| Compound | System | Theory | Remark | Result |
|---|---|---|---|---|
| polar orthorhombic (Pca21) Hf0.5Zr0.5O2 with Mg on 6.25% of the cation sites and compensating vacancies on 3.12% of the O sites | stress-free, one quasi-random Hf15Zr15Mg2O62 cell | DFT-PBEsol | - | mean static permittivity (at fixed strain) 24.3; static permittivity along the long axis a (at fixed strain) 20.8; static permittivity along b (at fixed strain) 25.4; static permittivity along the polar axis c (at fixed strain) 26.6 |
| monoclinic (P21/c) HfO2 with La on 12.5% of the cation sites and compensating vacancies on 3.12% of the O sites | clamped to the polar phase's (111) plane at +2% biaxial strain, in its own lowest orientation, one quasi-random Hf28La4O62 cell | r2SCAN+rVV10 | not checked against measurements | mean static permittivity (at fixed strain) 19.7; static permittivity normal to the film (at fixed strain, with its long axis at about 55° to the film's normal, its twofold axis at about 55° to the film's normal and the normal within its obtuse angle) 20.1; mean optical permittivity 4.63; lowest principal static permittivity (at fixed strain) 17.6; middle principal static permittivity (at fixed strain) 19.9; highest principal static permittivity (at fixed strain) 21.7 |
| Ba-substituted perovskite SrTiO₃ (4 Ba on Sr sites per 8 formula units) | one quasi-random cell, (001) film clamped to the lattice of LaNiO3, space group P42mc, pseudocubic axes a ≤ b, single domain at 0 K and fixed strain | DFT-PBEsol | the same calculation in r2SCAN+rVV10 missed its lab check; functionals give different forms of the perovskite cell; for one orientation of the dopants; the cell is polar, so this may be a frozen ferroelectric's response; omits the quantum motion that keeps real SrTiO3 non-polar | mean static permittivity 37.0; static permittivity normal to the film 18.6; static permittivity along a 46.3; static permittivity along b 46.3; static permittivity along c 18.6 |
| ZrO₂ in the polar orthorhombic phase (space group Pca2_1, No. 29) with uncompensated V_O on 1.56% of O sites | (111) film under -2% biaxial epitaxial strain, Zr₃₂O₆₃ cell | r2SCAN+rVV10 | not checked against measurements | mean static permittivity (at fixed strain) 23.9; static permittivity normal to the film (at fixed strain) 25.1; mean optical permittivity 5.28; static permittivity along the long axis a (at fixed strain) 20.5; static permittivity along b (at fixed strain) 24.9; static permittivity along the polar axis c (at fixed strain) 26.2 |
| monoclinic P21/c HfO₂ with 6.25% cation-site Nd doping and 1.56% of O sites vacant for charge compensation | coherent with the (111) plane of the polar phase at +2% biaxial strain, in its own most stable orientation, one SQS supercell (Hf₃₀Nd₂O₆₃) | DFT-PBEsol | not checked against measurements | mean static permittivity (at fixed strain) 19.7; static permittivity normal to the film (at fixed strain, with its long axis at about 55° to the film's normal, its twofold axis at about 55° to the film's normal and the normal within its obtuse angle) 20.2; mean optical permittivity 5.08; lowest principal static permittivity (at fixed strain) 16.6; middle principal static permittivity (at fixed strain) 20.5; highest principal static permittivity (at fixed strain) 21.9 |
| rutile TiO₂ | (111) film at 0% biaxial strain, space group I212121, the ideal rutile cell's axes a ≤ b, single domain at 0 K and fixed strain | DFT-PBEsol | the same calculation in r2SCAN+rVV10 missed its lab check; its symmetry isn't settled; undoped rutile TiO2 comes out much too soft | mean static permittivity 482; static permittivity normal to the film 600; static permittivity along a 288; static permittivity along b 288; static permittivity along c 870 |
| Ba/Mo co-doped tetragonal HfO₂ (P42/nmc) with 6.25% Ba and 6.25% Mo on the cation sites | zero stress, one Hf₂₈Ba₂Mo₂O₆₄ special quasirandom structure (SQS) | hybrid DFT (HSE06) | the same calculation in r2SCAN+rVV10 missed its lab check; the tetragonal cell is distorted, and is tetragonal only on average | mean static permittivity (at fixed strain) 32.7; lowest principal static permittivity (at fixed strain) 22.9; middle principal static permittivity (at fixed strain) 35.4; highest principal static permittivity (at fixed strain) 39.7 |
| polar orthorhombic (Pca21) Hf0.5Zr0.5O2 with uncompensated vacancies on 1.56% of the O sites | (001) film at -2% biaxial strain, one quasi-random Hf16Zr16O63 cell | DFT (LDA) | not checked against measurements | mean static permittivity (at fixed strain) 21.6; static permittivity normal to the film (at fixed strain) 22.6; mean optical permittivity 5.57; static permittivity along the long axis a (at fixed strain) 19.0; static permittivity along b (at fixed strain) 23.1; static permittivity along the polar axis c (at fixed strain) 22.6 |